First-principles data

[r2SCAN] hexagonal Ba5GeN2 in P-62c: formation energy from the elements = -0.6 eV/atom
[r2SCAN] tetragonal In2RuO6 in P42/mnm (remark: the magnetic order is undecided): net magnetization = 0.2 μB per atom
[r2SCAN+rVV10] Sn(NO3)2 in P213: ρ_calc = 3.45 g/cc, decomposition energy (negative if stable) = 234 meV atom⁻¹, cohesive energy Ec = 3.92 eV/atom
[r2SCAN] orthorhombic Co5Ni6Al in Pmmm: largest local moment = 2.04 μB, saturation magnetization = 1.13 T, Fermi-level spin polarization magnitude = 63 %, energy gain of the FM state over the most stable alternative spin configuration = 9 meV per magnetic atom
[HSE06] orthorhombic LiAlH4 in Pbcn: theoretical smallest direct band-gap energy Eg,dir = 4.42 eV
[r2SCAN] orthorhombic FeB2 in Pnma: G = 255 GPa, elastic modulus = 608 GPa
[r2SCAN] RbSmGaH7 in P21/c: formation energy from the elements = -0.4 eV/atom
[r2SCAN] rhombohedral YIn(BO3)2 in R-3: G = 67 GPa, elastic modulus = 176 GPa